Task: estimate the HSE06 result for Cu3In2GaSe6 (No. 5).
Answer: computed minimum direct band gap 0.95 eV, computed E_g^SOC 0.87 eV and computed direct band gap with SOC 0.87 eV

Task: estimate the HSE06 result for AmPO4 (P21/c).
Answer: computed minimum direct band gap 3.39 eV